| crystal | space group | system | functional | remark | result |
|---|---|---|---|---|---|
| Hf2 Ir1 Pd1 | Cmcm | 193Ir Mössbauer spectrum | DFT (r2SCAN) | - | Ir quadrupole splitting -3.30 mm/s; Ir-site V_zz -21.3 ×10²¹ V/m²; iridium electric field gradient (EFG) asymmetry parameter 0.18 |
| Ge1 O1 Se1 | P2_1/c | - | r2SCAN+rVV10 | - | root-mean-square displacement of Ge along one axis at 0 K 0.042 angstrom; root-mean-square displacement of O along one axis at 0 K 0.068 angstrom; root-mean-square displacement of Se along one axis at 0 K 0.051 angstrom |
| zircon-type LuVO4 | I41/amd | holes | HSE06 + SOC | - | Seebeck coefficient at 900 K and a carrier concentration of 1e+18 cm⁻³ 873 μV K⁻¹; Seebeck coefficient at 900 K and a carrier concentration of 1e+19 cm⁻³ 674 μV K⁻¹; Seebeck coefficient at 900 K and a carrier concentration of 1e+20 cm⁻³ 476 μV K⁻¹; Seebeck coefficient at 900 K and a carrier concentration of 1e+21 cm⁻³ 282 μV K⁻¹ |
| Ir1 O8 Pb1 Y2 | Cmmm | - | DFT (r2SCAN) | - | size of the spin moment per iridium atom with spin-orbit interaction included 0.16 Bohr magnetons; total spin moment M_spin with spin–orbit coupling (SOC) 0.37 μB per formula unit |
| trigonal Si3N4(10-10) on rhombohedral BiAlO3(11-20) | - | - | r2SCAN+rVV10 with HSE06 band edges | - | barrier height for electrons going from BiAlO3 to Si3N4 3.90 eV |
| Fe1 Mn1 Nb1 Ti1 | P4mm | - | DFT (r2SCAN) | - | mean spins by Hirshfeld partitioning (Fe) 1.13 μB |
| Au1 Sn1 Y2 | P2_1/m | - | DFT (r2SCAN) | - | Au-site V_zz 14.5 ×10²¹ V/m²; gold electric field gradient (EFG) asymmetry parameter 0.72; Au quadrupolar coupling constant C_Q (absolute value) 192 MHz; maximum gold nuclear quadrupole resonance (NQR) frequency 104 MHz |
| monoclinic Cu2GeS3 | Cc | - | DFT (r2SCAN) | - | polaron mass for holes 0.59 m0 |
| V6MnIn | Pm-3 | - | DFT (r2SCAN) | - | paramagnetic Curie temperature θ_p -413 K |
| Ti2NbPd9 | P4/mmm | - | r2SCAN + SOC | - | anisotropy constant K 0.038 MJ/m³; MCA energy 0.014 meV per magnetic atom |
| C | Fd-3m | complex of an As substitutional and a P substitutional (As(C)–P(C)) | hybrid DFT (HSE06) | As_C–P_C(-1) is lower with its parts further apart; shallow levels aren't counted | lowest charge at which the defect is stable -1 e |
| Au4 Ca1 Ga2 | I4/mmm | - | DFT (r2SCAN) | - | Au-site V_zz 10.4 ×10²¹ V/m²; gold electric field gradient (EFG) asymmetry parameter 0.85 |
| Cu1 K1 S1 | Pnma | - | GW (G₀W₀@r2SCAN) | - | theoretical E_g^dir 3.54 eV; theoretical band gap in the presence of spin-orbit coupling 3.50 eV; theoretical minimum direct band gap with spin-orbit coupling 3.53 eV |
| Fe1 Mn3 | Cmcm | - | r2SCAN + SOC | - | anisotropy constant K 0.027 MJ/m³; MCA energy 0.0022 meV per magnetic atom |
| Al4 Au1 Ir1 Sr2 | Amm2 | - | DFT (r2SCAN) | - | Ir-site V_zz 22.2 ×10²¹ V/m²; iridium electric field gradient (EFG) asymmetry parameter 0.04; Ir quadrupolar coupling constant C_Q (absolute value) 437 MHz; maximum iridium nuclear quadrupole resonance (NQR) frequency 219 MHz; Au-site V_zz 15.8 ×10²¹ V/m²; gold electric field gradient (EFG) asymmetry parameter 0.52 |
| Hf1 Mn1 Pt1 Rh1 | I-4m2 | - | DFT (r2SCAN) | - | Pt-site V_zz -8.57 ×10²¹ V/m²; platinum electric field gradient (EFG) asymmetry parameter 0.00 |
| Ir1 Mo1 Ni2 | Pnma | - | DFT (r2SCAN) | - | Ir quadrupolar coupling constant C_Q (absolute value) 107 MHz; maximum iridium nuclear quadrupole resonance (NQR) frequency 57.4 MHz |
| Cs3K2AuSb2 | R-3m | 197Au Mössbauer spectrum | r2SCAN+rVV10 | - | Au quadrupole splitting -5.61 mm/s; Au-site V_zz -52.9 ×10²¹ V/m²; gold electric field gradient (EFG) asymmetry parameter 0.00 |
| O5 S2 Tb2 Ti2 | I4/mmm | S-site F (F(S)) | r2SCAN with HSE06 band edges | further charges may be stable; 4f levels left out | donor level (1+/0) above E_v 1.89 eV |
| CoPt2 | I41/amd | - | r2SCAN + SOC | - | anisotropy constant K -0.91 MJ/m³; MCA energy -0.24 meV per magnetic atom |
| orthorhombic SrZrO3 | Pnma | Zr-site Nb (Nb(Zr)) | r2SCAN with HSE06 band edges | further charges may be stable | donor level (1+/0) above E_v 4.51 eV; donor ionization energy (1+/0) 0.80 eV; acceptor ionization energy (0/1-) 4.79 eV; acceptor level (0/1-) below E_c 0.52 eV; double acceptor level (1-/2-) above E_v 5.10 eV; double acceptor level (1-/2-) below E_c 0.21 eV |
| Au1 Rb3 S2 | R-3c | 197Au Mössbauer spectrum | r2SCAN+rVV10 | - | Au quadrupole splitting -6.45 mm/s; Au-site V_zz -60.8 ×10²¹ V/m²; gold electric field gradient (EFG) asymmetry parameter 0.00 |
| PtSn4/InGaAs2(001) Schottky contact | - | - | DFT (r2SCAN) | - | interface energy per unit area 0.72 J/m2 |
| gunningite (ZnSO4·H2O) | - | T = 300 K | DFT (r2SCAN) | - | % of heat-carrying phonon scattering from 4ph processes 11; percentage of κ_lat carried by phonon coherences 13 |